compound & system & theory & remark & stable charge state at the VBM of amorphous InGaZnO4 [e] & defect charge state with the Fermi level at the conduction band edge of amorphous InGaZnO4 [e] \\
\hline
oxygen interstitial close to the amorphous SiO2/amorphous InGaZnO4 interface & 3.2 Å into the amorphous InGaZnO4 from interface 2, bonded to 2 In + 1 O at charge +1, bonded to 3 In + 1 Zn at charge -2 & hybrid DFT (HSE06) & one site in one model; shallow levels aren't counted; includes a wider rearrangement of the stack & 1 & -2 \\